Computed values

When thermally activated ALD of PtSi using PtF<sub>6</sub>/SiH<sub>2</sub>Cl<sub>2</sub> cycles on PtSi(011) terminated by silicon (cell edges b < a < c) (doses: 10 Pa for 2 s then 100 Pa for 10 s, with 5 s purges) is calculated with a mean-field microkinetic model on RPBE//rev-vdW-DF2 (worse than guessing on published processes) (remark: this model missed its lab check; saturation is unsure, as dense layers rebuild the surface; no growth of PtSi; that may be false, as this functional puts deposition too far uphill), the net growth per cycle (GPC) of Pt at 200 °C is 0.00 atoms/nm², the net growth per cycle (GPC) of Si at 200 °C is 0.00 atoms/nm², the net growth per cycle (GPC) of Pt at 400 °C is 0.00 atoms/nm² and the net growth per cycle (GPC) of Si at 400 °C is 0.00 atoms/nm².